Calculated properties

| compound | symmetry | method | heat of formation [eV/atom] |
|---|---|---|---|
| BaPdAsO6 | No. 149 | DFT-r2SCAN | -1.43 |